[LC-ωPBE-D3(BJ)/SMD//B3LYP-D4] the aqueous cleavage of the Zr-N bond of Zr(OH)3-NHZr(OH)3 (a cluster model of the oxidised surface of a nitride of Zr) by HF, 3 further explicit waters, etchant at 1 mol/L, a path on which the metal first binds the new group (remark: this method missed its lab check; includes the metal's uptake of water; the metal may hold too few waters; forms with a further bridge, which can be much lower, were left out): relative free energy of the pre-cleavage intermediate carrying a new non-aqua ligand on the metal (25 °C, sum of isolated reactants set to zero) = -192.8 kJ/mol, Gibbs free energy of TS2 (Zr–N bond cleavage) relative to the separated reactants at 25 °C = -135.3 kJ/mol
[LC-ωPBE-D3(BJ)/SMD//B3LYP-D4] F⁻ attack on a Si(OSiH3)3-OH cluster representing SiO2 with Si–O bond rupture in aqueous medium, microsolvated by 3 extra waters, 1 mol/L etchant, associative route (remark: this method missed its lab check): free energy of the adduct intermediate relative to the isolated reactants at 25 °C = 32.6 kJ/mol, relative Gibbs energy of the post-reaction complex (25 °C, separated reactants as zero) = 93.0 kJ/mol
[r²SCAN-D4/SMD//B3LYP-D4] the aqueous cleavage of the Y-O bond of YCl2(H2O)-OY(OH)2(H2O) (a cluster model of Y2O3) by HCl, 3 further explicit waters, etchant at 1 mol/L, its parts already together, a path on which the metal first binds the new group (remark: this method missed its lab check; includes the metal's uptake of water; the metal may hold too few waters; forms with a further bridge, which can be much lower, were left out): relative free energy of the pre-cleavage intermediate carrying a new non-aqua ligand on the metal (25 °C, sum of isolated reactants set to zero) = -141.3 kJ/mol, Gibbs free energy of TS2 (Y–O bond cleavage) relative to the separated reactants at 25 °C = -93.9 kJ/mol, relative Gibbs energy of the post-reaction complex (25 °C, separated reactants as zero) = -104.8 kJ/mol
[r²SCAN-D4/SMD//B3LYP-D4] the aqueous cleavage of the Si-F bond of Si(SiH3)3-F (a cluster model of silicon after a halogen's etch) by water, 6 further explicit waters, in pure water, associative path (remark: this method missed its lab check): free energy of the adduct intermediate relative to the isolated reactants at 25 °C = 51.9 kJ/mol
[LC-ωPBE-D3(BJ)/SMD//B3LYP-D4] the aqueous cleavage of the Ti-N bond of Ti(OH)3-NHTi(OH)3 (a cluster model of the oxidised surface of a nitride of Ti) by HF, 3 further explicit waters, etchant at 1 mol/L, a path on which the metal first binds the new group (remark: this method missed its lab check; includes the metal's uptake of water; the metal may hold too few waters; forms with a further bridge, which can be much lower, were left out): relative free energy of the pre-cleavage intermediate carrying a new non-aqua ligand on the metal (25 °C, sum of isolated reactants set to zero) = -64.4 kJ/mol, relative Gibbs energy of the post-reaction complex (25 °C, separated reactants as zero) = -119.4 kJ/mol